Simulation summary

SnSb2Te4 (space group R-3m) | PET-OMAD-S (machine-learned potential) (remark: doubtful: it includes the strain energy of another functional's geometry) | E_f -0.2 eV/atom; vs expt.: formation enthalpy -140.4 kJ/mol (298 K, EMF)
Ga3Se2S (space group Cm) | PBE (remark: doubtful: it includes the strain energy of another functional's geometry) | E_f -0.6 eV/atom
Ge3Si2C (space group Imm2) | PET-MAD-S 1.6 (machine-learned potential) | E_f 0.2 eV/atom
GeSiN2O (space group Cm) | PBE (remark: doubtful: it includes the strain energy of another functional's geometry) | E_f -1.1 eV/atom
RuNiSi2 (space group Pmn2_1) | MACE-MPA-0 (machine-learned potential) | E_f -0.6 eV/atom
HfZrVSe6, ultrathin sheet | MS2 (remark: doubtful: it includes the strain energy of another functional's geometry) | E_f -1.1 eV/atom
Y4AsPS3 (space group P-6m2) | PBEsol | E_f -1.6 eV/atom
GeSi3 (space group C2/m) | PBEsol | E_f 0.0 eV/atom
NiAs-type SnCu (space group P6_3/mmc) | PBEsol | E_f -0.1 eV/atom
chalcopyrite MgSiP2 (space group I-42d) | r2SCAN | E_f -0.5 eV/atom
CrFeBr6 (space group R3) | LDA (remark: not the ground state; doubtful: it includes the strain energy of another functional's geometry) | E_f -0.9 eV/atom
YNbO4 (space group P2/c) | PBEsol (remark: doubtful: it includes the strain energy of another functional's geometry) | E_f -3.3 eV/atom
K2La2SiC3O12 (space group Pm) | SevenNet-0 (machine-learned potential) | E_f -2.3 eV/atom
Au3NbSe4 (space group P-43m) | PET-OMAD-S (machine-learned potential) | E_f -0.3 eV/atom
EuAl2Ga2 (space group I4/mmm) | PET-OMat-S (machine-learned potential) | E_f -0.4 eV/atom
SnGeSi2O8 (space group C2) | SevenNet-0+D3(BJ) (machine-learned potential) | E_f -2.2 eV/atom